Calculations on hexagonal Cu-Ag compound CuAg (P6/mmm, #191) with HSE06 (remark: without LO-TO splitting) yield an ω<sub>max</sub>(Γ) of 230 cm-1. Calculations on orthorhombic La-Ag-Mg compound La<sub>2</sub>AgMg (Amm2, #38) with r²SCAN (remark: without LO-TO splitting) yield an ω<sub>max</sub>(Γ) of 225 cm-1. Calculations on triclinic GeO<sub>7</sub>SiSnZr (P1, #1) with PBEsol (remark: without LO-TO splitting) yield an ω<sub>max</sub>(Γ) of 921 cm-1. Calculations on Ti4CSb2P (P-3m1) with PBEsol (remark: without LO-TO splitting) yield an ω<sub>max</sub>(Γ) of 536 cm-1. Calculations on cubic Lu-Cu-In compound LuCu<sub>4</sub>In (F-43m, #216) (+1.2% biaxial strain in the (001) plane) with HSE06 (remark: without LO-TO splitting) yield an ω<sub>max</sub>(Γ) of 259 cm-1. With r²SCAN, we obtain for rhombohedral CdHg<sub>2</sub>Be<sub>2</sub>Te<sub>5</sub> (cadmium mercury beryllium telluride) (R3m, #160) (remark: without LO-TO splitting) an ω<sub>max</sub>(Γ) of 477 cm-1. With PBEsol, we obtain for trigonal MgPbZnSe<sub>3</sub> (magnesium lead zinc selenide) (P3m1, #156) (remark: without LO-TO splitting) an ω<sub>max</sub>(Γ) of 282 cm-1. Calculations on orthorhombic MgOsO<sub>4</sub> (magnesium osmium oxide) (Pnc2, #30) with r²SCAN (remark: doubtful; without LO-TO splitting) yield an ω<sub>max</sub>(Γ) of 779 cm-1. With PBEsol, we obtain for tetragonal Fe-Ni-Zn compound FeNiZn<sub>2</sub> (P4/mmm, #123) (remark: without LO-TO splitting) an ω<sub>max</sub>(Γ) of 272 cm-1. With HSE06, we obtain for PdPt3S4 (C2/m) (remark: without LO-TO splitting) an ω<sub>max</sub>(Γ) of 385 cm-1. Calculations on tetragonal Y-Zn-Sn compound YZnSn<sub>2</sub> (P4/nmm, #129) with HSE06 (remark: without LO-TO splitting) yield an ω<sub>max</sub>(Γ) of 182 cm-1. With PBEsol+SOC, we obtain for rhombohedral K<sub>2</sub>Na<sub>2</sub>HgAs<sub>2</sub> (potassium sodium mercury arsenide) (R-3m, #166) (remark: without LO-TO splitting) an ω<sub>max</sub>(Γ) of 240 cm-1. With PBEsol, we obtain for tetragonal BaLaO (barium lanthanum oxide) (P4/nmm, #129) (remark: doubtful: it relaxed to a cell whose proportions differ from the given one's by over 8%; without LO-TO splitting) an ω<sub>max</sub>(Γ) of 354 cm-1. With r²SCAN, we obtain for rhombohedral LiFeF<sub>6</sub> (lithium iron fluoride) (R-3, #148) (+5.4% shear strain between [0001] and [11-20]) (remark: without LO-TO splitting) an ω<sub>max</sub>(Γ) of 680 cm-1. Calculations on orthorhombic Br<sub>2</sub>CdCl<sub>2</sub>Li<sub>2</sub> (Cmmm, #65) with PBEsol (remark: without LO-TO splitting) yield an ω<sub>max</sub>(Γ) of 303 cm-1. With PBEsol, we obtain for tetragonal La-Au-Zn-Ga compound LaAuZnGa<sub>2</sub> (I-4m2, #119) (remark: without LO-TO splitting) an ω<sub>max</sub>(Γ) of 228 cm-1. With r²SCAN, we obtain for tetragonal YSc<sub>2</sub>InN<sub>4</sub> (yttrium scandium indium nitride) (P4/mmm, #123) (remark: without LO-TO splitting) an ω<sub>max</sub>(Γ) of 533 cm-1. Calculations on trigonal Ca<sub>2</sub>F<sub>2</sub>S (P-3m1, #164) (+3% shear strain between [0001] and [1-100]) with r2SCAN+D4 (remark: without LO-TO splitting) yield an ω<sub>max</sub>(Γ) of 336 cm-1. With HSE06, we obtain for hexagonal ditungsten nitride (W<sub>2</sub>N) (P6<sub>3</sub>/mmc, #194) (+0.8% biaxial strain in the (0001) plane) (remark: without LO-TO splitting) an ω<sub>max</sub>(Γ) of 594 cm-1. Calculations on hexagonal Mg-Pd-Cd compound MgPd<sub>2</sub>Cd<sub>3</sub> (P6/mmm, #191) (on the lattice of MgPd2Zn3) with HSEsol (remark: without LO-TO splitting) yield an ω<sub>max</sub>(Γ) of 371 cm-1. With LDA, we obtain for cubic Ca<sub>3</sub>GaO (calcium gallium oxide) (Pm-3m, #221) (remark: without LO-TO splitting) an ω<sub>max</sub>(Γ) of 334 cm-1. Calculations on rhombohedral Cd<sub>2</sub>Pb<sub>2</sub>S<sub>3</sub>Te (R3m, #160) with PET-OMat-S (machine-learned potential) (remark: without LO-TO splitting) yield an ω<sub>max</sub>(Γ) of 259 cm-1. With r²SCAN, we obtain for orthorhombic Hf<sub>2</sub>ZrTiO<sub>8</sub> (hafnium zirconium titanium oxide) (Cmm2, #35) (-2.4% biaxial strain in the (001) plane) (remark: without LO-TO splitting) an ω<sub>max</sub>(Γ) of 846 cm-1. With PBEsol, we obtain for ScNiF6 (R-3) (at 6 GPa) (remark: doubtful; without LO-TO splitting) an ω<sub>max</sub>(Γ) of 612 cm-1.